{"compound": "titanium palladium telluride (TiPdTe4)", "space_group": "No. 164", "system": "with the lattice vectors of HfPdTe4", "method": "rev-vdW-DF2", "out-of-plane (c-axis) ρλ product [10⁻¹⁶ Ω m²]": 63.70}
{"compound": "MoSnS2Se2", "system": "two-dimensional structure, with the lattice vectors of ZrSnS2Se2", "method": "DFT-LDA", "remark": "doubtful", "workfunction [eV]": 5.7}
{"compound": "SnIn intermetallic", "space_group": "No. 227", "method": "DFT (PBEsol)", "remark": "doubtful: the k-mesh, or the interpolation on it, may be too coarse", "electronic DOS in a window of about ±0.4 eV centered on the Fermi energy [states/eV per atom]": 0.467, "energy relative to the ordered C2/m structure [meV atom⁻¹]": 0.461}
{"compound": "tin tungsten oxide (SnWO5)", "space_group": "No. 107", "system": "with the lattice vectors of VWO5", "method": "DFT (PBEsol)", "calculated minimum direct energy gap [eV]": 2.860}
{"compound": "4H-germanium carbide", "method": "r2SCAN meta-GGA", "calculated minimum direct energy gap [eV]": 3.514}
{"compound": "Al4PAs3", "space_group": "No. 25", "system": "(001) plane strained biaxially by +1%", "method": "PBEsol+D3(BJ)", "calculated minimum direct energy gap [eV]": 1.170}
{"compound": "La2Ni8ZnGa", "space_group": "P-6m2", "method": "DFT-LDA", "V/N [A^3/atom]": 14}
{"compound": "GeSi11", "space_group": "No. 156", "method": "GFN1-xTB (tight binding)", "average electron effective mass [m_e]": 0.37}
{"compound": "indium gallium antimonide (InGaSb2)", "space_group": "No. 156", "system": "uniaxially strained by +1% along [11-20]", "expt.": "unstrained Ga0.5In0.5Sb (alloy, F-43m): band gap = 0.43 eV", "method": "DFT (PBEsol)", "calculated band gap Eg [eV]": 0.0}
{"compound": "In8TeSeS6", "space_group": "No. 8", "system": "(010) plane strained biaxially by -0.5%", "method": "PET-OMat-S (machine-learned potential)", "V/N [A^3/atom]": 28}
{"compound": "Rb2Cs2Se3S3", "space_group": "Cm", "method": "DFT (PBE)", "Debye temperature from elastic constants [K]": 127.5}
{"compound": "NbMoSe3Te", "space_group": "No. 156", "system": "(0001) plane strained biaxially by +2%", "method": "r2SCAN+D3(BJ)", "V/N [A^3/atom]": 23}
{"compound": "tetragonal perovskite barium metatitanate", "expt.": "electron mass = 6.5 m_e (n-type)", "method": "DFT (PBE)", "average electron effective mass [m_e]": 0.66}
{"compound": "Sb2Te2S", "space_group": "No. 160", "method": "DFT-LDA", "remark": "without LO-TO splitting", "highest Γ-point phonon frequency [cm⁻¹]": 207}
{"compound": "potassium lanthanum niobium oxide (KLaNb2O6)", "space_group": "No. 123", "method": "DFT (PBE)", "V/N [A^3/atom]": 13}
{"compound": "Ta2Nb4CN2", "space_group": "C2", "system": "-0.5% uniaxial strain along [001]", "method": "DFT (PBEsol)", "electronic DOS in a window of about ±0.2 eV centered on the Fermi energy [states/eV per atom]": 0.320, "E(ε) − E(0) [meV atom⁻¹]": 0.408, "tension-positive uniaxial stress [GPa]": -1.913}